Computed values

When As on Si's site next to interstitial F in diamond cubic Si in Fd-3m (net spin 0 μB at charge +2 and 1 μB at charge +1) is calculated with DD-r2SCAN + one-dimensional multiphonon theory with HSE06 coupling (remark: one charge is never the lowest (negative U); the pair isn't bound at some charges; such values missed their lab check badly, and real capture can be far faster), the direct non-radiative multiphonon capture cross-section for holes at 300 K, defect initially in charge state +1 is 1.3e-18 cm².